Computed values

Formula  Space group  Case  Theory  Remark  Result
hexagonal Os (osmium)  P6_3/mmc  freestanding 0.46-nm-diameter nanowire oriented along the [0001] direction, 5-atom repeat unit  DFT (r2SCAN)  the relaxation wasn't fully converged; magnetic here, unlike the bulk, perhaps spuriously; functionals differ widely on its moments; a lower magnetic state may have been missed  electronic density of states at the Fermi energy, N(EF) 0.764 states/(eV atom)
NbSi2  P6222  free-standing 0.37 nm thick (10-10) film, 5 atomic layers, both faces Si-terminated and cut 0.66 Å above the next Si layer  PBEsol on rescaled r2SCAN geometries  -  electronic density of states at the Fermi energy, N(EF) 0.450 states/(eV atom)
cubic CoSi (cobalt monosilicide)  P2_13  random vacancies on the Co sublattice, Co-site fraction 24%, overall site fraction 12.0/100  r2SCAN on PBEsol geometries  -  electronic density of states at the Fermi energy, N(EF) 0.34 states/(eV atom)
cubic Al1 Ir1  Pm-3m  aluminum atoms randomly occupying iridium lattice sites, Ir-site fraction 24%, overall site fraction 11.8/100  LDA on PBEsol geometries  a cell changed shape, which a film might not allow  electronic density of states at the Fermi energy, N(EF) 0.29 states/(eV atom)
TiC  Fm-3m  randomly placed H atoms on C sites, 2.9 per 100 lattice sites, or 6% of the C sites  r2SCAN on PBEsol geometries  -  electronic density of states at the Fermi energy, N(EF) 0.18 states/(eV atom)
orthorhombic Ni2Si (dinickel silicide)  Pnma  random vacancies on the Si sublattice, Si-site fraction 36%, overall site fraction 12.0/100  LDA on PBEsol geometries  the lattice partly rebuilt itself on relaxing; not fully relaxed  electronic density of states at the Fermi energy, N(EF) 0.68 states/(eV atom)
tetragonal NbAs (niobium arsenide)  I4_1md  unsupported (001) film with a thickness of 1.77 nm, made, 12-atomic-layer slab, asymmetrically terminated, topmost layer Nb  RPBE on rescaled r2SCAN geometries  -  electronic density of states at the Fermi energy, N(EF) 0.389 states/(eV atom)
a-Ni3Si  -  amorphized by a melt-quench cycle  LDA on PBEsol geometries  one sample is partly crystalline; a learned potential made the glass  Fermi-level density of states 0.71 states/(eV atom); energy above the Pm-3m crystal 0.148 eV/atom